Calculated properties

TiMoPt3Co3 in P-4m2, no. 115 by MACE-MPA-0 (machine-learned potential) => formation energy from the elements -0.3 eV per atom
IrCo3GeSi3 in R3, no. 146 by PET-OMat-S (machine-learned potential) => formation energy from the elements -0.5 eV per atom
Ge2Si in C2/m, no. 12 by GW (G0W0@PBEsol) => calculated E_g^dir 1.423 eV
CoPtNi2Si4 in Pm, no. 6, +2% biaxial strain in the (010) plane, other dimensions held by GFN1-xTB (tight binding) (remark: doubtful: it relaxed to a cell whose proportions differ from the given one's by over 8%) => elastic strain energy 9.411 meV per atom, mean in-plane stress σ_∥ (positive = tensile) 5.031 GPa
VNbS4 in P21/c, no. 14 by r2SCAN => V/N 19 Å3/atom
Mg5ZnO6 in C2/m, no. 12, -2% biaxial strain in the (001) plane by PET-MAD-S 1.6 (machine-learned potential) => elastic strain energy 9.361 meV per atom, mean in-plane stress σ_∥ (positive = tensile) -8.296 GPa
HfFe5Sn2Ge2 in Cm, no. 8, +3% biaxial strain in the (100) plane, other dimensions held by PET-OMat-S (machine-learned potential) => elastic strain energy 19.73 meV per atom, mean in-plane stress σ_∥ (positive = tensile) 6.061 GPa
TiNb2N3 in C2/m, no. 12, -3.6% biaxial strain in the (001) plane by PBE => V/N 10 Å3/atom
FePtNi in P3m1, no. 156 by PBEsol => electronic DOS in a window of about ±0.2 eV centered on the Fermi energy 0.871 states/eV per atom, mean magnitude of the group velocity on the Fermi surface 3.983 10⁵ m/s, spin polarisation near the Fermi level -57.91 %, largest local spin magnetic moment μ_spin 2.769 Bohr magnetons, unscreened plasma energy averaged over polarisation directions 6.538 eV, in-plane Drude plasma frequency 7.126 eV
In6GaSbAs6 in R3m, at 1.5 GPa by MACE-MPA-0 (machine-learned potential) => V/N 29 Å3/atom
B2 CoGa in Pm-3m, -1.2% uniaxial strain along [110] by PET-OMAD-S (machine-learned potential) => wavenumber of the lowest-lying optical phonon at the Brillouin zone centre (negative if imaginary) 233.2 cm-1
beta-YPS in C2/m, no. 12 by HSE06 => calculated bandgap 6.7 eV